Simulation summary

Ti-Ta-Ru-Rh compound Ti$_{2}$TaRu$_{2}$Rh (P-3m1), NSP calculation by DFT-PBE -> bulk modulus B$_{0}$ 216 GPa
CsCl-type GdRh by DFT-PBE -> bulk modulus B$_{0}$ 104 GPa
La-Rh-Ga compound LaRh$_{2}$Ga (P6$_{3}$/mmc) by DFT-r2SCAN -> bulk modulus B$_{0}$ 93 GPa
Cs$_{2}$Al$_{2}$SiAs$_{4}$ (Ibam) by r2SCAN+rVV10 -> bulk modulus B$_{0}$ 33 GPa
Sc-V-Re compound ScVRe (Cmcm) by DFT-r2SCAN -> bulk modulus B$_{0}$ 153 GPa
copper telluride CuTe (P4$_{2}$/mnm) by r2SCAN+rVV10 -> bulk modulus B$_{0}$ 66 GPa
Ni2BeZn (Fm-3m) by DFT-r2SCAN -> bulk modulus B$_{0}$ 182 GPa
tantalum molybdenum nitride TaMoN (P4/nmm) by DFT-r2SCAN -> bulk modulus B$_{0}$ 323 GPa
rhombohedral V$_{2}$O$_{3}$ by DFT-PBE -> bulk modulus B$_{0}$ 210 GPa [experimental value: bulk modulus 173.5 GPa]
titanium molybdenum nitride TiMoN$_{2}$ (R-3m) by DFT-PBE -> bulk modulus B$_{0}$ 307 GPa
terbium ruthenium germanide TbRuGe (Pnma) by DFT-PBE -> bulk modulus B$_{0}$ 122 GPa
Ti-V-Ni compound TiVNi (Cmcm), NSP calculation by DFT-r2SCAN -> bulk modulus B$_{0}$ 181 GPa
WXeBr$_{6}$ (C2/c), NSP calculation by r2SCAN+rVV10 -> bulk modulus B$_{0}$ 10 GPa
thallium cadmium hafnium sulfide Tl$_{2}$Cd$_{2}$Hf$_{3}$S$_{9}$ (C2/m) by r2SCAN+rVV10 -> bulk modulus B$_{0}$ 60 GPa
EuPt5H4 (Cmmm) by DFT-r2SCAN -> bulk modulus B$_{0}$ 154 GPa
titanium palladium phosphide TiPdP (P-62m) by DFT-r2SCAN -> bulk modulus B$_{0}$ 174 GPa
sodium manganese oxide NaMnO$_{2}$ (P2$_{1}$/c) by r2SCAN+U -> bulk modulus B$_{0}$ 74 GPa
SiPN$_{3}$ (P2$_{1}$) by DFT-r2SCAN -> bulk modulus B$_{0}$ 147 GPa
lutetium carbide LuC (Pm-3m) by DFT-r2SCAN -> bulk modulus B$_{0}$ 92 GPa
TiMn (Pm-3m) by DFT-r2SCAN -> bulk modulus B$_{0}$ 75 GPa
DyAu8In (P4/m) by DFT-PBE -> bulk modulus B$_{0}$ 111 GPa
lanthanum aluminum germanide LaAl$_{2}$Ge$_{2}$ (P-3m1) by DFT-r2SCAN -> bulk modulus B$_{0}$ 73 GPa
uranium oxide UO$_{3}$ (C2/m) by DFT-r2SCAN -> bulk modulus B$_{0}$ 81 GPa
MnAlBO$_{4}$ (Pnma) by r2SCAN+U -> bulk modulus B$_{0}$ 177 GPa
yttrium cobalt boride YCo$_{2}$B$_{2}$ (I4/mmm) by DFT-r2SCAN -> bulk modulus B$_{0}$ 155 GPa
FeGe$_{3}$O$_{7}$(OH) (Pm) by DFT-r2SCAN -> bulk modulus B$_{0}$ 210 GPa
HfZr2W6 (I41/amd) by DFT-r2SCAN -> bulk modulus B$_{0}$ 226 GPa
IrInSb (F-43m) by DFT-r2SCAN -> bulk modulus B$_{0}$ 127 GPa
Ti-In compound TiIn (P4/mmm) by DFT-r2SCAN -> bulk modulus B$_{0}$ 107 GPa
indium zirconium telluride InZrTe$_{2}$ (R-3m) by r2SCAN+rVV10 -> bulk modulus B$_{0}$ 39 GPa
CsHg2TlAs2 (P-3m1) by r2SCAN+rVV10 -> bulk modulus B$_{0}$ 34 GPa
zirconium osmium silicide ZrOsSi (P-62m) by DFT-r2SCAN -> bulk modulus B$_{0}$ 225 GPa